formula	system	method	remark	result
ligand exchange [TiCl(H2O)5]³⁺ + Cl⁻ → [TiCl2(H2O)4]²⁺ + H2O in water	-	ωB97M-V/SMD//B3LYP-D4 with no outer waters	this method missed its lab check; the method's mean absolute error on like measurements is 8.1 log units	binding constant expressed as log10 K at 25 °C 17.0; standard-state reaction Gibbs free energy (25 °C) -97.0 kJ/mol
aqueous-phase ligand exchange [Zn(H2O)6]²⁺ + C4H2O4²⁻ → [Zn(C4H2O4)(H2O)5] + H2O	ligand, in any protonation state: maleate	ωB97M-V/SMD//B3LYP-D4 with no outer waters	this method missed its lab check; the method's mean absolute error on like measurements is 8.1 log units	binding constant expressed as log10 K at 25 °C 10.5; standard-state reaction Gibbs free energy (25 °C) -59.9 kJ/mol
[CoCl4(H2O)2]⁻ + Cl⁻ = [CoCl5(H2O)]²⁻ + H2O (aqueous)	-	DLPNO-CCSD(T)/CBS//B3LYP-D4 plus ωB97M-V/SMD solvation with no outer waters	the same calculation in ωB97M-V/SMD missed its lab check; the method's mean absolute error on like measurements is 9.5 log units; a closed shell was kept, though an open one is lower; a large T1 diagnostic; a structure keeps a stray imaginary mode; a species may have a lower form	binding constant expressed as log10 K at 25 °C -0.6
ligand substitution reaction [Cr(NH3)5(H2O)]³⁺ + NH3 → [Cr(NH3)6]³⁺ + H2O in water	-	r2SCAN-D4/SMD//B3LYP-D4 with no outer waters	the same calculation in ωB97M-V/SMD missed its lab check; the method's mean absolute error on like measurements is 8.8 log units	binding constant expressed as log10 K at 25 °C 4.9